{"compound": "tetragonal AlGaSb2", "space_group": "P-4m2", "system": "Cu_Ga defect, atomically ordered alloy", "method": "DD-RSH-CAM", "d_min(Cu–Sb), q = -1 [angstrom]": 2.55, "off-centre displacement of the Cu atom at charge -1 [angstrom]": 0.01, "d_min(Cu–Sb), q = -2 [angstrom]": 2.55, "off-centre displacement of the Cu atom at charge -2 [angstrom]": 0.01}